First-principles data

| crystal | symmetry | method | electronic density of states at the Fermi level N(EF) [per eV per atom] |
|---|---|---|---|
| Zr3Fe4Sn4 | Pnma | DFT (r2SCAN) | 0.46 |
| Y6RuIn2 | Pmm2 | DFT (r2SCAN) | 1.02 |